Simulation summary

With r2SCAN+rVV10, we obtain for Hg5SeTe4 (R3m) a theoretical band gap of 0.00 eV. With GGA-PBEsol, we obtain for Sr2PdAg (P4/mmm) a volume of 26.4 Å³/atom. With GGA-PBEsol, we obtain for infinite-layer CaCuO2 (biaxially strained by +1.6% in the (110) plane, cell otherwise fixed) an electron-phonon coupling constant λ of 0.124 and an electrons' mean free path at 300 K of 27.20 nm. With rVV10, we obtain for Zr2Sn3S4Se6 (P3m1) a hole mass (harmonic mean over directions) of 0.296 m_e, a shear modulus (Hill average) of 19.58 GPa, a Young's modulus (Hill average) of 49.65 GPa, an elastic constant C11 of 107.2 GPa and an elastic constant C12 of 28.04 GPa. Calculations on Sr6Ca2N4Se (R3m) with r2SCANh yield a theoretical smallest direct gap of 0.900 eV. With GGA-PBEsol, we obtain for MgTiAu4 (Cmmm) a lowest optical phonon at the zone centre (negative if imaginary) of 28.32 cm⁻¹. Calculations on BeHg3Te4 (P3m1) with GGA-PBEsol yield a lowest optical phonon at the zone centre (negative if imaginary) of 16.48 cm⁻¹. With CHGNet 0.3.0 (machine-learned potential), we obtain for LaFe2P2 (I4/mmm) (under an applied pressure of 6 GPa) a lowest optical phonon at the zone centre (negative if imaginary) of 96.86 cm⁻¹. Calculations on WSe3 (Im-3) with HISS yield a volume of 21.9 Å³/atom. With r²SCAN, we obtain for MnCo2In3 (Cmmm) a volume of 18.4 Å³/atom. With r²SCAN, we obtain for NaGaGeSe3S (P1) a mean electronic relative permittivity of 5.160 and a long-wavelength refractive index (mean over directions) of 2.272. Calculations on V3Au2 (I4/mmm) with HSE yield a formation energy of -0.09 eV/atom. With PBEsol+DMFT, we obtain for NiPt (R-3m) (using the RuPt cell parameters) a largest lasting moment of a d shell in the paramagnet of 0.602 μB, a largest instantaneous moment of a d shell of 1.078 μB and a mass enhancement of the quasiparticles of 2.448. With MEAM (force field), we obtain for Mn (R-3m) (under an applied pressure of 5 GPa) a lowest optical phonon at the zone centre (negative if imaginary) of 78.20 cm⁻¹. With r2SCAN-L, we obtain for Cu2In3 (P-3m1) a volume of 19.7 Å³/atom. Calculations on KGaSnSeS3 (P1) (using the KGaGeSeS3 cell parameters) with r²SCAN (remark: without LO-TO splitting) yield a highest zone-center phonon frequency of 370 cm-1. Calculations on Sn2Si3C4Ge (R3m) with r2SCAN+SOC yield a density of states within about 0.2 eV of the Fermi level of 0.096 states/eV per atom. With HSE, we obtain for TiNi2 (Fd-3m) (-0.8% strain applied along the [001] axis) a volume of 12.2 Å³/atom. With MACE-MPA-0 (machine-learned potential), we obtain for Ti2V3Cr (R-3m) (remark: doubtful: it relaxed to a cell whose proportions differ from the given one's by over 8%) an elastic constant C44 of 63.22 GPa, a Poisson's ratio (Hill average) of 0.332, a longitudinal speed of sound in a polycrystal of 6.299 km/s, a transverse speed of sound in a polycrystal of 3.163 km/s and an elastic Debye temperature of 431.5 K. With HSE, we obtain for Ti4MoPd (P4/mmm) a theoretical band gap of 0.00 eV. Calculations on Cu3Zn5 (Cmmm) with r²SCAN yield an electron-phonon coupling constant λ of 0.275 and an electrons' mean free path at 300 K of 22.81 nm. Measurements on Li2CdGeSe4 (orthorhombic) find a density of 4.357 g/cm³ (calculated from X-ray cell). Calculations on Li2CdGeSe4 (I-42m) with r²SCAN yield a density of 4.728 g/cm³, a mean distance to the nearest neighbour of 2.576 Å, a lattice constant a of 7.340 Å, a lattice constant c of 6.712 Å and a mean distance from the Li site to its 14 nearest neighbours of 3.343 Å. Calculations on Hf2ZrS4Te2 (P3m1) with optB88-vdW yield a formation energy of -1.47 eV/atom. With r²SCAN, we obtain for Si5Ge3Sn2 (R3m) (under an applied pressure of 2 GPa) a density of states within about 0.2 eV of the Fermi level of 0.052 states/eV per atom. Calculations on WMoGeSi3 (P4/mmm) with r²SCAN yield a lattice constant a of 3.235 Å, a lattice constant c of 15.82 Å, a density of 8.760 g/cm³ and a mean distance to the nearest neighbour of 2.596 Å. Calculations on BeZnS2 (P-4m2) with SG4 yield a bulk modulus of 88 GPa. With r²SCAN, we obtain for Rb2TlCO3F (P21/m) a formation energy of -1.90 eV/atom. Calculations on α-PbBiVO5 (-1% strain applied along the [001] axis) with r²SCAN (remark: without LO-TO splitting) yield a highest zone-center phonon frequency of 861 cm-1. Calculations on KNaI2Cl4 (P-1) with r²SCAN yield a volume of 34.0 Å³/atom. Calculations on zinc-blende MgTe (+0.8% (001) biaxial strain) with optB88-vdW yield an energy relative to the unstrained cell of 0.517 meV/atom and a mean in-plane stress, positive in tension of 0.275 GPa. With optB88-vdW, we obtain for GeIBr2 (C2/m) a volume of 38.2 Å³/atom. With r²SCAN, we obtain for Co2Ni3Ag (P4/mmm) (+0.75% (001) biaxial strain) (remark: without LO-TO splitting) a highest zone-center phonon frequency of 271 cm-1.